crystal  symmetry  system  theory  remark  log₁₀ c$_{v}$ for 50% F trapping at 100 °C (c$_{v}$ in vacancies per host atom)  log₁₀ c$_{v}$ for 50% F trapping at 400 °C (c$_{v}$ in vacancies per host atom)  log₁₀ c$_{v}$ for 50% F trapping at 800 °C (c$_{v}$ in vacancies per host atom)
Ti$_{2}$N  P4$_{2}$/mnm  F at a vacancy trap on the Ti sublattice  RPBE on rescaled r2SCAN geometries  not checked against measurements  -18.4  -10.4  -6.7
NiAl  Pm$\bar{3}$m  F at a vacancy trap on the Al sublattice  r2SCAN+rVV10 on rescaled r2SCAN geometries  not checked against measurements; the lone vacancy reconstructs, with one Ni atom moved from its own site to a site of Al  -27.8  -15.6  -9.9
Ir  Fm$\bar{3}$m  F–vacancy complex  r2SCAN meta-GGA  not checked against measurements  -55.5  -31.5  -20.4
Mo3Si  Pm-3n  F trapped at a vacancy of Si  RPBE on rescaled r2SCAN geometries  not checked against measurements  -42.4  -23.9  -15.3
Pd$_{2}$Si  P$\bar{6}$2m  F at a vacancy trap on the Pd sublattice, the lowest of the inequivalent Pd sites  r2SCAN+rVV10 on rescaled r2SCAN geometries  not checked against measurements  -14.0  -8.2  -5.5
Mo$_{3}$Al  Pm$\bar{3}$n  F at a vacancy trap on the Al sublattice  PBEsol on rescaled r2SCAN geometries  not checked against measurements  -37.0  -20.9  -13.4
Ni$_{3}$Si  Pm$\bar{3}$m  F at a vacancy trap on the Ni sublattice  PBEsol on rescaled r2SCAN geometries  not checked against measurements  -33.2  -18.9  -12.3
HfN  Fm$\bar{3}$m  F at a vacancy trap on the N sublattice  PBEsol on rescaled r2SCAN geometries  not checked against measurements  -37.6  -21.5  -14.1
RhAl  Pm$\bar{3}$m  F at a vacancy trap on the Rh sublattice  r2SCAN meta-GGA  not checked against measurements  -38.6  -22.0  -14.4
W  Im-3m  F trapped at a vacancy  r2SCAN+rVV10 on rescaled r2SCAN geometries  not checked against measurements  -59.5  -33.5  -21.5
Ru  P6$_{3}$/mmc  F–vacancy complex  r2SCAN+rVV10 on rescaled r2SCAN geometries  not checked against measurements  -60.4  -33.9  -21.6